First-principles data

formula & symmetry & system & functional & result \\
\hline
HfZn5 & Cmmm & - & HSE12s & density of states within about 0.2 eV of the Fermi level 0.298 states/eV per atom \\
As2AuBa2Hg & P-6m2 & - & DFT (r2SCAN) & density of states within about 0.2 eV of the Fermi level 0.649 states/eV per atom \\
N2PbTiZr & Cmcm & - & PBEsol+SOC & density of states within about 0.2 eV of the Fermi level 0.324 states/eV per atom \\
CoSiTi & P-62m & - & DFT (r2SCAN) & density of states within about 0.2 eV of the Fermi level 0.647 states/eV per atom \\
molybdenum mononitride & P63/mmc & under 1.5 GPa pressure & hybrid DFT (HSE06) & density of states within about 0.2 eV of the Fermi level 0.274 states/eV per atom \\
CSi3 & R3m & - & DFT (LDA) & density of states within about 0.2 eV of the Fermi level 0.220 states/eV per atom; mean Fermi velocity 8.090 10⁵ m/s \\
ZrSiC2 & Pmn21 & - & hybrid DFT (HSE06) & density of states within about 0.2 eV of the Fermi level 0.122 states/eV per atom \\
BaMgAu2Sn & I-4m2 & - & DFT (r2SCAN) & density of states within about 0.2 eV of the Fermi level 0.474 states/eV per atom \\
L12 ZrPt3 & Pm-3m & -1.5% biaxial strain in the (001) plane & DFT (LDA) & density of states within about 0.2 eV of the Fermi level 0.136 states/eV per atom; energy relative to the unstrained cell 9.399 meV/atom; mean in-plane stress, positive in tension -6.503 GPa \\
Ba2Zn4Al2SiGe & Amm2 & -1.5% uniaxial strain along [001] & DFT (r2SCAN) & density of states within about 0.2 eV of the Fermi level 0.365 states/eV per atom; energy relative to the unstrained cell 0.970 meV/atom; uniaxial stress, positive in tension -1.075 GPa \\
AuInNiSn & P3m1 & (11-20) plane strained biaxially by +1.5% & OFR2 & density of states within about 0.2 eV of the Fermi level 0.525 states/eV per atom; mean Fermi velocity 7.285 10⁵ m/s; mean in-plane stress, positive in tension 1.833 GPa \\
AlRuTi & I4mm & [110]–[001] shear strain: +4.5% & HSE12 & density of states within about 0.2 eV of the Fermi level 0.132 states/eV per atom; spin polarisation near the Fermi level 99.54 %; largest spin moment on one atom 0.701 μB \\
W3Ru & Immm & - & DFT (LDA) & density of states within about 0.2 eV of the Fermi level 0.842 states/eV per atom; mean Fermi velocity 4.271 10⁵ m/s \\
AgInSn2 & P4/mmm & - & r2SCAN+SOC & density of states within about 0.2 eV of the Fermi level 0.398 states/eV per atom; mean Fermi velocity 9.556 10⁵ m/s \\
FeTi2V3 & R-3m & - & DFT (r2SCAN) & density of states within about 0.2 eV of the Fermi level 0.869 states/eV per atom \\
Cu2NiPt & P4/mmm & - & r2SCAN-L & density of states within about 0.2 eV of the Fermi level 1.179 states/eV per atom; mean Fermi velocity 2.807 10⁵ m/s \\